We ran r2SCAN+SOC on BaNiGe in Pnma and found that its density of states within about 0.4 eV of the Fermi level is 0.571 states/eV per atom. When B₄Hf₃Nb₃ in Amm2 is calculated with DFT-HSE06, the density of states within about 0.4 eV of the Fermi level is 0.483 states/eV per atom and the energy of mixing from Nb3B2 and Hf3B2 in the P4/mbm structure is 2.252 meV/atom. When P substituting for S (3-fold site) in Bi3S4 in R-3m (1 in 16) is calculated with v2-sregTM, the density of states within about 0.4 eV of the Fermi level is 0.299 states/eV per atom. We ran AM05 on a neutral Mg vacancy (10-fold site) in Mg3La4Co2 in P2/m (36-atom cell) and found that its density of states within about 0.4 eV of the Fermi level is 0.971 states/eV per atom. When the point defect Li_Ag in AgAl₆ in R3̄m (site fraction 1/4) is calculated with DFT-PBEsol, the density of states within about 0.4 eV of the Fermi level is 0.347 states/eV per atom. We ran DFT-r2SCAN on As₃GeLa₂Pd₄ in P4̄m2 and found that its density of states within about 0.4 eV of the Fermi level is 0.409 states/eV per atom. We ran DFT-PBEsol on the point defect Sn_La× (next to 2 La, 2 Pd and 5 Sn) in La₄PdSn₃ in Pmm2 (periodic cell with 32 atoms) and found that its density of states within about 0.4 eV of the Fermi level is 0.909 states/eV per atom. We ran r2SCAN+SOC on P substituting for Se in Y4CSeS2 in P2/m (25% P) and found that its density of states within about 0.4 eV of the Fermi level is 0.266 states/eV per atom. We ran DFT-PBEsol on hexagonal zirconium monophosphide in P6₃/mmc and found that its density of states within about 0.4 eV of the Fermi level is 0.294 states/eV per atom. When CGeSi₂ in Cmm2 is calculated with DFT (LDA), the density of states within about 0.4 eV of the Fermi level is 0.062 states/eV per atom. When AgCCrY₂ in P4/mmm is calculated with DFT-r2SCAN, the density of states within about 0.4 eV of the Fermi level is 0.419 states/eV per atom, the spin polarisation near the Fermi level is -5.90 % and the largest spin moment on one atom is 2.489 μB. When N substituting for O (1-fold site) in PbVO3 in P4mm (16.7% N) is calculated with TPSS, the density of states within about 0.4 eV of the Fermi level is 0.163 states/eV per atom, the spin polarisation near the Fermi level is 59.85 %, the net spin moment of the cell is 1.001 μB and the largest spin moment on one atom is 0.861 μB. When PtV₁₁ in Immm is calculated with r2SCAN+SOC, the density of states within about 0.4 eV of the Fermi level is 1.100 states/eV per atom. When the point defect Pd_Fe× in Fe₄Pd₃Pt in Cmmm (periodic cell with 32 atoms) is calculated with DFT-PBEsol, the density of states within about 0.4 eV of the Fermi level is 0.767 states/eV per atom, the spin polarisation near the Fermi level is -49.67 %, the net spin moment of the cell is 49.8 μB and the largest spin moment on one atom is 2.999 μB. We ran TM on the point defect Bi_Sc (8-fold site) in Sc₅Si₃ in P6₃/mcm (x_Bi = 3.33%) and found that its density of states within about 0.4 eV of the Fermi level is 0.668 states/eV per atom. When LaCoC in P42/mmc is calculated with PBEsol+SOC (remark: doubtful: the k-mesh, or the interpolation on it, may be too coarse), the density of states within about 0.4 eV of the Fermi level is 0.734 states/eV per atom. We ran DFT-r2SCAN on the point defect Sn_Se in CdSe (cadmium selenide) in Fm3̄m (site fraction 1/16) (remark: doubtful: the average over energy may be far from the value at the Fermi level itself, and can even change the other way) and found that its density of states within about 0.4 eV of the Fermi level is 0.268 states/eV per atom. We ran WC on GaPdY₂ in Fm3̄m and found that its density of states within about 0.4 eV of the Fermi level is 0.677 states/eV per atom. When Al₃CuY₃ in P1̄ is calculated with BEEF-vdW, the density of states within about 0.4 eV of the Fermi level is 0.873 states/eV per atom. When the point defect Pb_As in As₂Rh₂Sr in I4/mmm (site fraction 1/10) is calculated with WC, the density of states within about 0.4 eV of the Fermi level is 0.665 states/eV per atom. We ran HSEsol on Co substituting for Pt (site 1 of 3) in PtPdSi in Pm (1 in 12) and found that its density of states within about 0.4 eV of the Fermi level is 0.202 states/eV per atom. When Pt5AgSi in P4/mmm is calculated with DFT-PBEsol, the density of states within about 0.4 eV of the Fermi level is 0.727 states/eV per atom. When epsilon-tricobalt nitride is calculated with DFT-r2SCAN, the density of states within about 0.4 eV of the Fermi level is 0.995 states/eV per atom, the spin polarisation near the Fermi level is -66.57 % and the largest spin moment on one atom is 1.308 μB. When Ga substituting for Si in Co2AlSi2 in P-3m1 (1 in 18) is calculated with BEEF-vdW, the density of states within about 0.4 eV of the Fermi level is 0.393 states/eV per atom.